{"formula": "RhCl(PF3)2* dissociation to Rh(PF3)2* + Cl* on H/Rh(211) with 11.2 H atoms/nm²", "case": "1.78 nm² cell", "xc": "RPBE//rev-vdW-DF2", "remark": "no saddle, as the path falls straight to the products; a reactant or product has no intact minimum", "E_max(proposed path) − E(gas-phase reactant) [eV]": -1.41}
{"formula": "zinc-blende GaP", "sg": "F-43m", "case": "As on Ga's site, charge -1, spin 1/2, about C3v symmetry, nucleus: P with 4 Ga at 2.36 to 2.37 Å, 3.68 Å from the atom with the most spin, mean of 3 alike", "xc": "PBEsol on HSE06 geometries", "remark": "a mean over unlike nuclei or directions", "Voronoi spin population of the atom [electrons]": 0.007}
{"formula": "hexagonal VSi2", "sg": "P6222", "case": "substrate-free layer, 1.05 nm thick, parallel to the (0001) plane, 5 atomic layers, 300 K, current along [10-10]", "xc": "PBEsol on rescaled r²SCAN geometries", "remark": "not checked against measurements", "ballistic conductance per width G/W at -0.2 eV relative to the Fermi level [G₀/nm]": 5.77, "ballistic conductance per width G/W at -0.1 eV relative to the Fermi level [G₀/nm]": 5.67, "ballistic conductance per width G/W at +0.1 eV relative to the Fermi level [G₀/nm]": 5.37, "ballistic conductance per width G/W at +0.2 eV relative to the Fermi level [G₀/nm]": 5.10}
{"formula": "(0001) face of beta-Si3N4 carrying 6.0 NH2 and 6.0 NH groups per square nanometer", "case": "etch step (*N)2(*NH)Si(SH) + HF(g) + H2O(g) → (*N)2SiF(SH) + *NH2 + H2O(g) (HF breaking the Si-N back bond (to *NH), with H2O as the proton's relay), 1.50 nm² cell", "xc": "r²SCAN+rVV10", "remark": "this method missed its lab check on barriers; a higher saddle may lie on the way; the path runs on past a lower adduct", "TS energy relative to isolated reactants [eV]": 0.78, "reverse barrier from an intermediate [eV]": 1.27}
{"formula": "reactant-side complex (gas-phase ligand exchange, NbH3Cl2 + AlH3 → NbH4Cl + AlH2Cl)", "case": "singlet", "xc": "r²SCAN-D4//ωB97X-D3(BJ)", "remark": "not checked against measurements", "enthalpy at 298 K with respect to the infinitely separated reactants [kJ mol⁻¹]": -146.9}
{"formula": "interstitial In in amorphous Ti42Si8N50", "case": "relaxed from the largest voids, mean over sites", "xc": "r²SCAN", "remark": "a learned potential made the glass", "Bader charge of In at rest [e]": 0.45, "volume of the Bader basin of In at its resting site [Å^3]": 20.2, "local moment on the In atom at its resting site [μB]": 0, "minimum interatomic distance to In at its resting site [Å]": 2.24}
{"formula": "cubic GaAl3P4", "sg": "P-43m", "case": "silicon in an interstitial position, an ordered alloy", "xc": "HSE", "remark": "a lower state may be missing; the guest may have taken a host atom's site; this method missed its lab check", "most positive stable charge [e]": 4}
{"formula": "Si3N4 on polar-face Al0.25Ga0.75N", "case": "N atom (bonded to 3 Si at 1.65 to 1.71 Å; 4.6 Å from the defect's centre; 3.7 Å into the amorphous Si3N4 from the interface at the N face (000-1) of Al0.25Ga0.75N) at an N vacancy (charge -1; 0.8 Å into the Al0.25Ga0.75N from the interface at the N face (000-1) of Al0.25Ga0.75N) in a stack", "xc": "r²SCAN ΔSCF on HSE06 geometries", "remark": "atoms' shifts narrowly missed their lab check; one small model of the interface; includes this model's interface dipole", "N 1s BE shift (reference: mean line position inside defect-free Al0.25Ga0.75N) [eV]": -0.50}
{"formula": "4H-SiC (P63mc) with Be on 1.56% of the C sites (7.6×10²⁰ cm⁻³)", "case": "periodic array of neutral dopants, site beside 4 Si (quasi-cubic), at the undoped r2SCAN lattice, site symmetry 3m, no spin-orbit coupling", "xc": "r²SCAN", "remark": "not checked against measurements; another form is close in energy, and other methods may prefer it", "ratio of doped to undoped valence-band velocity, folding-corrected, at the level for one hole per dopant": 0.94, "fraction of spectral weight preserved in the unfolded valence band at the energy that one hole per impurity atom would reach [%]": 76, "Be character of the VB at the one-hole-per-dopant Fermi level [%]": 0.6, "percentage of valence-band character on the replaced atom in the pristine host at the Fermi energy set by one hole per dopant [%]": 1.1}
{"formula": "ZrO2 in the tetragonal P42/nmc phase with S at an anion-site fraction of 1.56%", "case": "stress-free, Zr32O63S cell", "xc": "r²SCAN", "remark": "not checked against measurements; the tetragonal cell has distorted in this method", "shortest lattice parameter of the pseudocubic cell [Å]": 5.125, "middle pseudocubic lattice parameter [Å]": 5.128, "length of the longest pseudocubic cell edge [Å]": 5.277}
{"formula": "amorphous In-Ga-Zn-O (In:Ga:Zn = 1:4:1)", "case": "In atom (bonded to 6 O at 2.04 to 2.35 Å), defect-free, quenched sample 6", "xc": "LAK on r²SCAN geometries", "remark": "such values missed their lab check, which had only other elements; a learned potential made the glass; the sign means little, as η is near 1", "nuclear quadrupole interaction constant C_Q(¹¹⁵In) [MHz]": -165}
{"formula": "Sb-substituted R3m InGaZnO4 (Zn-site fraction 4%, dopant density 4.9×10²⁰ cm⁻³)", "case": "crystal with Ga and Zn in separate layers, periodic array of neutral dopants, at the undoped r2SCAN lattice, site symmetry m, no spin-orbit coupling", "xc": "r²SCAN", "remark": "not checked against measurements", "scattering potential of the dopant for conduction electrons (product of cell volume and r.m.s. matrix element, wave vector change 0.50 Å⁻¹, 0.80 eV from the band edge) [eV Å³]": 180}
{"formula": "hydroxylated bixbyite In2O3(111) with 3.4 bridging OH/nm²", "case": "reaction O-H* + SnCl4 → O-SnCl3* + HCl (first ligand exchange), 1.78 nm² cell", "xc": "transition-state theory on HSE06-D3(BJ)//r²SCAN+rVV10", "remark": "r2SCAN+rVV10 missed its lab check on barriers; a lower path may exist; the products lie above the transition state", "log10 k (s⁻¹) for barrier crossing from the adsorbed state, 100 °C": -4.1, "log10 k (s⁻¹) for barrier crossing from the adsorbed state, 200 °C": -0.4, "log10 k (s⁻¹) for barrier crossing from the adsorbed state, 300 °C": 2.0, "log10 k (s⁻¹) for barrier crossing from the adsorbed state, 400 °C": 3.7}
{"formula": "amorphous In-Ga-Zn-O (In:Ga:Zn = 5:1:6)", "case": "Zn atom (bonded to 4 O; 3.57 Å from the defect) at an O vacancy holding two H (charge 0; as one H on metal and a hydroxyl; the missing O was bonded to 2 In and 1 Ga; nearest metals Ga at 1.9 Å, In at 2.3 Å, In at 2.5 Å, Zn at 3.2 Å and Zn at 3.8 Å)", "xc": "HSE06 on r²SCAN geometries", "remark": "such values missed their lab check; a learned potential made the glass; it may ionize in a larger cell", "nuclear quadrupole coupling constant C_Q of ⁶⁷Zn [MHz]": -20.0}
{"formula": "hexagonal NbSi2", "sg": "P6222", "case": "bound H–vacancy pair, with the vacancy on the Nb site,, H next to 2 Si and 1 Nb", "xc": "RPBE on rescaled r²SCAN geometries", "remark": "not checked against measurements", "ZPE-uncorrected E_bind(H_i–vacancy) with attraction taken as positive [eV]": 0.47, "Eb(H–vacancy) for interstitial H (positive = bound, incl. r²SCAN ZPE) [eV]": 0.49}
{"formula": "(001)-oriented polar orthorhombic Hf0.5Zr0.5O2 (space group Pca2_1) between short-circuited titanium-terminated TiN(111) electrodes", "case": "8 cation planes thick, ordered alloy, rock-salt TiN strained to fit the film, abrupt single-domain model, polarization counted from cubic fluorite, with 1/2 O added for each outermost cation at its top interface, polarized toward the top interface", "xc": "LDA on r²SCAN+rVV10 geometries", "remark": "not checked against measurements; electrons in the film probably pin an interface's barrier; the reference film became distorted at an interface", "Φn(top interface) − Φn(stoichiometric top interface) [eV]": 0.12}
{"formula": "amorphous Ga2O3", "case": "O atom (bonded to 3 Ga; 2.61 Å from the defect) at an O vacancy holding one H (charge -1; as H on metal; the missing O was bonded to 3 Ga; nearest metals Ga at 1.7 Å, Ga at 1.7 Å, Ga at 2.0 Å, Ga at 3.3 Å and Ga at 3.3 Å)", "xc": "LAK on r²SCAN geometries", "remark": "such values missed their lab check; a learned potential made the glass; metals trap two of the electrons", "¹⁷O C_Q [MHz]": -4.66}
{"formula": "α-cristobalite SiO2(101) with 4.9 single silanols per nm²", "case": "Br atom (in BrHOSb; bonded to Sb) of the adsorbed product of the step O-SbBr2* + H2O → O-SbBr(OH)* + HBr (earlier: SbBr3 binds at O-H and loses Br as HBr), coverage 0.61 per nm²", "xc": "PBEsol ΔSCF on r²SCAN+rVV10 geometries", "remark": "not checked against measurements; the product may have lower forms; less sure, as electrons probably drifted into a level that the hole pulls down", "chemical shift ΔEb of the bromine 3d5/2 binding energy relative to bromine bonded to antimony in SbBr3 vapour [eV]": -0.14}
{"formula": "single Si vacancy in the near-interface region of HfO2 on (001)-oriented Si", "case": "3.0 Å into the Si from interface 2, the lower (001) face of Si against HfO2, at a site bonded to 4 Si", "xc": "HISS", "remark": "one site in one model; a broken-symmetry spin state; the same calculation in HSE06 missed its lab check", "Hubbard U of the defect level, U_eff, with q = -1 as the middle charge state [eV]": 0.58}
{"formula": "diamond cubic Si", "sg": "Fd-3m", "case": "substitutional platinum next to lithium in an interstitial position, net spin 0 μB at charge +1 and 1 μB at charge 0", "xc": "DD-r²SCAN", "remark": "the spin is unsure", "generalised configuration coordinate offset ΔQ between the +1 and 0 charge states [amu^½ Å]": 1.49, "largest atomic displacement between the +1 and 0 charge states [Å]": 0.09}
{"formula": "baddeleyite (ZrO2)", "case": "germanium-on-zirconium substitution next to a germanium-on-zirconium substitution, charge -1, spin 1/2, about C1 symmetry, nucleus: O with 1 Ge at 1.84 Å and 2 Zr at 2.07 to 2.15 Å, 1.84 Å from the atom with the most spin", "xc": "HSE", "remark": "this charge is never the stable one", "p-orbital spin population in the atom's PAW sphere [electrons]": 0.067}
{"formula": "the reaction Ni(CH3CH(CH2)NC(CH3)NCH(CH3)CH3)* → Ni* + CH3CH(CH2)NC(CH3)NCH(CH3)CH3* on Ni/Si-terminated NiSi(010) (axes b < a < c)", "xc": "r²SCAN+rVV10//rev-vdW-DF2", "remark": "the same calculation in rev-vdW-DF2 missed its lab check; the barrier may be too low, as DFT didn't follow the whole path", "ETS − EIS, with the adsorbed reactant as initial state [eV]": 1.34}
{"formula": "InMe3 adsorbed on Ge(110), with one H on each top Ge atom", "case": "coverage 0.74 per nm², intact", "xc": "RPBE-D3//r²SCAN+rVV10", "remark": "not checked against measurements", "binding energy to the surface (negative if bound) [eV]": -0.45}
{"formula": "rock-salt PbSe", "case": "sodium-on-lead substitution", "xc": "r²SCAN+rVV10", "net atomic charge of Na from Bader analysis, defect charge state -1 [e]": 0.85}
{"formula": "fluorinated m-ZrO2(-111) with 18.0 F/nm²", "case": "reaction Zr* + 4 F* + CH4(g) → Zr vacancy + ZrF3(CH3)(g) + HF(g) at a top Zr atom (originally bonded to 6 F; already out on the surface, 6.4 Å from its lattice site), in a rebuilt form of the surface, 1.33 nm² cell", "xc": "RPBE//r²SCAN+rVV10", "remark": "r2SCAN+rVV10 missed its lab check on which materials etch; the surface has many rebuilt forms, and lower ones may exist; the surface is metastable, as it has a lower form", "ΔE_overall per atom removed [eV]": 3.22}
{"formula": "HCHO(ads) → HCO(ads) + H(ads) on acetylacetonate-covered Mo(110) (2.3 ligands/nm²)", "case": "1.75 nm² cell, acac: acetylacetonate", "xc": "rev-vdW-DF2", "remark": "this method missed its lab check on clean surfaces' barriers; the layer rearranges into a higher form than its reference, and a lower one may exist; the layer has a lower arrangement that the search missed", "activation energy of the reverse reaction from the separately adsorbed products [eV]": 0.74}
{"formula": "RuCl2(CO)3/Al-terminated RuAl(100) with an H precoverage of 13.0 nm⁻²", "case": "1.07 nm² cell", "xc": "rev-vdW-DF2", "remark": "the layer rearranges into a higher form than its reference, and a lower one may exist; it may split as it lands", "net Bader charge of the adsorbate [e]": -1.74, "Δφ on adsorption [eV]": -0.45, "highest unscaled harmonic adsorbate frequency ω_max [cm⁻¹]": 2055}
{"formula": "CH3CH(CH3)OH(ad) → CH3C(CH3)OH(ad) + H(ad) on Cp/Ir(111) (Cp precoverage 1.9 × 10¹⁴ cm⁻²)", "case": "1.61 nm² cell", "xc": "rev-vdW-DF2", "remark": "this method missed its lab check on clean surfaces' barriers; the layer has a lower arrangement that the search missed; it binds differently on the clean surface; the clean surface's cell may differ in width", "transition-state destabilisation relative to the clean surface, both energies referenced to the gas (positive = less stable) [eV]": 0.17}
{"formula": "pristine Au(111) surface", "case": "reaction TiCl4 → TiCl3* + Cl* (dissociative adsorption), 1.16 nm² cell", "xc": "transition-state theory on rev-vdW-DF2//r²SCAN+rVV10", "remark": "r2SCAN+rVV10 missed its lab check on barriers", "log10 k (s⁻¹) for barrier crossing from the adsorbed state, 300 °C": 6.0, "log10 k (s⁻¹) for barrier crossing from the adsorbed state, 400 °C": 6.9}
{"formula": "gaseous SiCpH2", "case": "name: (cyclopentadienyl)dihydridosilicon", "xc": "G0W0@ωB97X-D3(BJ)//ωB97X-D3(BJ)", "remark": "not checked against measurements", "binding energy of occupied level 13 counted down from the HOMO, degenerate levels counted once [eV]": 17.1, "binding energy of occupied level 14 counted down from the HOMO, degenerate levels counted once [eV]": 17.4, "binding energy of occupied level 15 counted down from the HOMO, degenerate levels counted once [eV]": 17.9, "binding energy of occupied level 16 counted down from the HOMO, degenerate levels counted once [eV]": 18.3, "binding energy of occupied level 17 counted down from the HOMO, degenerate levels counted once [eV]": 22.6, "binding energy of occupied level 18 counted down from the HOMO, degenerate levels counted once [eV]": 26.7}
{"formula": "an extra Ni atom in phosphosilicate glass with one P to eight Si", "case": "charge +1, mean over cells", "xc": "PBEsol on r²SCAN geometries", "remark": "not checked against measurements; the glass is a bond-switching model", "ΔE‡ for 10 Å migration from the lowest-energy site [eV]": 1.22}
{"formula": "acid dissociation [Sc(C6H4O2)(H2O)4]⁺ ⇌ [Sc(C6H4O2)(OH)(H2O)3] + H⁺ in water", "case": "ligand, in any protonation state: catecholate", "xc": "LC-ωPBE-D3(BJ)/SMD//B3LYP-D4 with no outer waters and a literature proton hydration energy", "remark": "the same calculation in ωB97M-V/SMD missed its lab check; the method's mean absolute error on like measurements is 4.1 log units", "acid dissociation exponent at 25 °C": 7.3}